Formula & Space group & System & Theory & Remark & Result \\
\hline
orthorhombic TiZr$_{2}$Se$_{6}$ & Immm & - & WC & - & magnetic moment per atom 0.1 μ_B/atom \\
InGaAl2O6 & R3, rhombohedral & - & DFT-PBEsol & doubtful: it includes the strain energy of another functional's geometry & formation energy from the elements -2.4 eV/atom \\
orthorhombic Ca$_{2}$Zn$_{3}$O$_{5}$ & Immm & - & DFT-PBE & - & calculated density 4.782 g/cm^3; mean NN distance 2.092 Å; unit-cell edge length a 3.206 Å; b 4.243 Å; lattice parameter c 18.19 Å; Zn-site bond distance averaged over the first neighbor shell 2.059 Å \\
LaBiAl2O6 & R32 & +2% biaxial strain in the (0001) plane & DFT-PBE & - & theoretical band-gap energy 2.5 eV \\